DFT results

Formula	Space group	System	Theory	EA [eV]
(100) orthorhombic silver selenide surface	P2₁2₁2₁	film thickness 6.7 Å	revPBE	4.54
(112̄0) rhombohedral Al₄P₂AsSb surface	R3m	film thickness 10.1 Å	LDA	4.73